Simulation summary

[DFT-r2SCAN] La2Zr3N6 (space group C2/m), He at an interstitial site (He(i)): binding energy for single-He insertion = -0.35 eV, volume occupied by a single inserted He atom = 1.1 Å3, change in total magnetic moment of the cell on adding one He atom = 0.00 μB